Hf$_2$ZrS$_4$Se$_2$ (space group Cm)
functional: HSE06@PBE
calculated band gap: 1.42 eV

zincblende cadmium oxide, (110) facet, t$_{film}$ = 3.6 Å
functional: PBE+D3(BJ)
calculated band gap: 1.05 eV
lab value: CdO (Fm-3m): optical gap 2.29 eV (polycrystal, direct, Burstein-shifted, electron concentration 0.9 to 1.6e20 cm-3, photocurrent quantum yield spectra)

Sr2Ag2AsPb (space group P-6m2), (11-20) surface, 4.7 Å film
functional: PBE+D3(BJ)
calculated band gap: 0.00 eV

anti-NiAs-type niobium nitride
functional: vdW-DF-cx
calculated band gap: 0.00 eV
lab value: NbN (phase not stated): band gap 0 eV (a metal, no gap)

LiTaO3 (space group Cmcm)
functional: DFT-PBEsol
calculated band gap: 3.65 eV
lab value: LiTaO3 (R3c): band gap 4.7 eV

ordered In$_{0.5}$Al$_{0.5}$N (space group P3m1)
functional: HSE06@PBE
calculated band gap: 2.05 eV
lab value: In0.5Al0.5N (alloy, wurtzite, P63mc): optical gap 2.56 eV (film, sputtered on sapphire, degenerate n-type 10^20-10^21 cm-3, Burstein-Moss shifted)

SnHgSe$_2$ (space group Cm), two-dimensional (2D) nanosheet, 3L
functional: HSE06@PBE
calculated band gap: 1.16 eV

CdHgZnSe$_3$ (space group P3m1), (11-20) facet, t$_{film}$ = 8.6 Å
functional: DFT-HSE06
calculated band gap: 1.92 eV